DFT (PBEsol) predicts that randomly placed Pd atoms on Ta sites in Ta (Im-3m) (defect-to-lattice-site ratio 12.0:100) has a typical distance from Pd to the nearest Pd of 3.12 Å, a typical distance from Pd to the nearest Ta of 2.76 Å and a typical distance from Ta to the nearest Ta of 2.78 Å.